Crystal & Space group & System & Theory & Remark & Result \\
\hline
Ba4Ca2FeRuSe12 & C2/m & - & SOGGA & doubtful: the gap is so narrow that the bands may be crossed or inverted & theoretical bandgap energy 0.02 eV \\
B2 CoAl & Pm-3m & Ta substituting for Co, 1 in 16 & r2SCAN+rVV10 & doubtful: the cells may be in different spin or electronic states, so their differences needn't come from the stated change & substitutional energy 2.63 eV \\
ZnLi4N2 & #166 & - & HSEsol & - & theoretical minimum direct energy gap 3.066 eV \\
TlCs4Cl5(110) surface & #79 & thickness t = 7.6 Å & r2SCAN & - & ionization potential (IP) 5.17 eV \\
AuYLaSi3 & #69 & Zn-for-Au substitution, sublattice concentration 1/4 & HISS & - & electronic density of states near the Fermi level (within about 0.4 eV) 0.265 states/eV per atom \\
BaAg2AlSe4 & I222 & (100) surface, 10.4 Å film & PBEsol & doubtful: a label or description may not fit the structure that was computed & electronic density of states near the Fermi level (within about 0.2 eV) 0.418 states/eV per atom \\
Cu2Ni2Co3 & #160 & - & EV93 & - & electronic density of states near the Fermi level (within about 0.4 eV) 0.938 states/eV per atom; spin polarization near EF -66.57 %; maximum local spin moment 1.725 μB \\
InGaSe2 & P4/mmm & - & GAM & - & V/N 26.2 Å³ per atom \\
SnGe7C2 & I-4m2 & - & PBEsol & doubtful & electronic density of states near the Fermi level (within about 0.2 eV) 0.152 states/eV per atom \\
Fr5Br4I & #71 & - & HSEsol & - & theoretical bandgap energy 4.35 eV \\
RhCuGe & #189 & Sn-for-Ge substitution (next to 6 Cu and 3 Rh), sublattice concentration 1/9 & AM05 & - & electronic density of states near the Fermi level (within about 0.4 eV) 0.284 states/eV per atom \\
BiLa14Mg & #123 & neutral La vacancy (site 1 of 5), simulation box of 32 atoms & r2SCAN & - & mean radial displacement of the defect's first coordination shell (positive outward) 0.021 angstrom; largest host-atom relaxation distance 0.131 angstrom \\